First-principles data

formula  symmetry  functional  result
monoclinic Ga5NSb4  Cm, monoclinic  r2SCAN  average DOS within approximately ±0.2 eV of the Fermi level 0.074 states/eV per atom
cubic Li2RhSb  F-43m, cubic  r2SCAN  average DOS within approximately ±0.2 eV of the Fermi level 0.446 states/eV per atom; mean Fermi speed 7.082 10⁵ m/s; Drude plasma energy ħω_p averaged over directions 6.378 eV; product of resistivity and electron mean free path, averaged over directions 8.989 10⁻¹⁶ Ω m²